Computed values

* trigonal ReAgRbBr6 [P-31c]: r2SCAN+rVV10 EFG V_zz (Rb) -1.78 ×10²¹ V/m², EFG asymmetry parameter η at the Rb site 0.01, abs(C_Q) for Rb 5.76 MHz, frequency of the uppermost Rb NQR line 2.88 MHz, EFG V_zz (Ag) 2.07 ×10²¹ V/m², EFG asymmetry parameter η at the Ag site 0.01
* triclinic Ti19O30 [P1]: r2SCAN+U K/μ 2.59, longitudinal sound velocity v_L 7.92 km/s, transverse sound velocity 4.00 km/s, Debye-averaged speed of sound 4.49 km/s, Debye temperature (Θ_D) 603 K, κ_L,min 1.8 W/mK
* orthorhombic Ir5CrTi6 [Cmmm]: r²SCAN ε_2^inter(0.5 eV) 44, ε_2^inter(0.75 eV) 28, ε_2^inter(1 eV) 28, ε_2^inter(1.25 eV) 29, ε_2^inter(1.5 eV) 28, ε_2^inter(2 eV) 36
* tetragonal Ga3Pd4NiLa2 [P-4m2]: r²SCAN volume per atom 19.1 Å3/atom
* orthorhombic AuAg2K2 [Immm]: r²SCAN bandwidth of hyperbolic dispersion 1.48 eV, avg. Im ε_inter for λ from 800 to 2500 nm 11
* trigonal TiAt2 [P-3m1]: r2SCAN+rVV10 EFG V_zz (Ti) 3.68 ×10²¹ V/m², EFG asymmetry parameter η at the Ti site 0.52, abs(C_Q) for Ti 22.0 MHz, frequency of the uppermost Ti NQR line 4.58 MHz, EFG V_zz (At) 3.26 ×10²¹ V/m², EFG asymmetry parameter η at the At site 0.73
* Ba2CoIr3O12 [C2/m]: r2SCAN+U volume per atom 13.4 Å3/atom
* hexagonal Zn2Rh3Ca [P6/mmm]: r²SCAN unscreened Drude plasma energy 3.85 eV, smallest eigenvalue of the unscreened plasma frequency tensor 3.70 eV, lowest plasmon energy 12.05 eV, LSPR quality factor −ε′/ε″ (λ = 633 nm) 0.75, solar absorptance at zero transmittance 31 %, T_lum (film thickness 10 nm) 26 %
* monoclinic Bi2Ba2O2S3 [C2/m]: r2SCAN+rVV10 K/μ 1.80, longitudinal sound velocity v_L 3.67 km/s, transverse sound velocity 2.07 km/s, Debye-averaged speed of sound 2.31 km/s, Debye temperature (Θ_D) 237 K, κ_L,min 0.52 W/mK
* monoclinic C7H5ClN4O [P2_1/c]: HSE theoretical minimum direct band gap 4.68 eV, theoretical band-gap energy (incl. SOC) 4.63 eV
* CaAu2Zn2In [P-3m1]: r²SCAN elastic modulus c11 150 GPa, elastic modulus c12 79.2 GPa, elastic modulus c13 46.1 GPa, elastic modulus c33 64.8 GPa, elastic modulus c44 26.9 GPa, elastic modulus c14 5.4 GPa
* Y2RhAuGa4 [Amm2]: r²SCAN E_form -0.80 eV atom⁻¹
* hexagonal EuCsO2 [P6_3/mmc]: r²SCAN average Bader volume of Cs 29.6 Å³, average Bader volume of Eu 16.0 Å³, average Bader volume of O 15.9 Å³
* trigonal Pt2AgS3 [P-3m1]: r²SCAN volume per atom 18.7 Å3/atom
* monoclinic La4N2Te3 [C2/m]: r2SCAN+rVV10 G 24.7 GPa, modulus of elasticity 63.3 GPa, transverse contraction ratio 0.28, mass per unit volume 6.21 g cm⁻³, bulk modulus B 47.2 GPa, universal elastic anisotropy (A_U) 0.34
* tetragonal Sm2O2Te [I4/mmm]: r²SCAN number of electrons in occupied 5d states per Sm atom 1.4, mean energy of the filled samarium 5d states measured from the valence band edge -3.79 eV, number of electrons in occupied 2p states per O atom 4.8, mean energy of the filled oxygen 2p states measured from the valence band edge -3.74 eV, number of electrons in occupied 5s states per Te atom 1.7, mean energy of the filled tellurium 5s states measured from the valence band edge -10.32 eV
* monoclinic C11H13BrN2O [P2_1]: r2SCAN+rVV10 electron density-of-states effective mass 12 m_e, conduction band effective density of states N_c at 300 K 9.9e+20 per cm³, energy separation to the next conduction band 0.00 eV, hole effective mass 24 m_e, DOS effective mass m*_DOS (holes) 18 m_e, effective valence band density of states (300 K) 1.9e+21 per cm³
* tetragonal Ru2TmGe2 [I4/mmm]: r²SCAN G 63.2 GPa, modulus of elasticity 167 GPa, transverse contraction ratio 0.32, mass per unit volume 9.90 g cm⁻³, bulk modulus B 153 GPa, universal elastic anisotropy (A_U) 0.23
* Th2Fe2Si2C [C2/m]: HSE theoretical energy band gap 0.00 eV
* monoclinic BaSeF [C2/m]: r2SCAN+rVV10 average Bader charge of Ba 1.59 e, average Bader charge of Se -0.73 e, average Bader charge of F -0.86 e
* triclinic C30H34Co2N4O8 [P-1]: r2SCAN+rVV10 elastic modulus c44 7.6 GPa, elastic modulus c55 8.0 GPa, elastic modulus c66 11.5 GPa, elastic modulus c14 3.3 GPa, elastic modulus c15 -9.1 GPa, elastic modulus c16 -7.7 GPa
* orthorhombic SrGeOS2 [P2_12_12_1]: r²SCAN number of electrons in occupied 4s states per Ge atom 0.9, mean energy of the filled germanium 4s states measured from the valence band edge -8.84 eV, number of electrons in occupied 4p states per Ge atom 1.6, mean energy of the filled germanium 4p states measured from the valence band edge -5.31 eV, number of electrons in occupied 2p states per O atom 5.0, mean energy of the filled oxygen 2p states measured from the valence band edge -3.53 eV
* rhombohedral Sn4Au2Pd [R-3m]: r²SCAN ε′(633 nm) -14, imaginary permittivity ε″ at 633 nm 25
* full-Heusler TiFe2Ge [Fm-3m]: r²SCAN Fe–Ge nearest-neighbor distance 2.48 Å, Fe–Ti nearest-neighbor distance 2.48 Å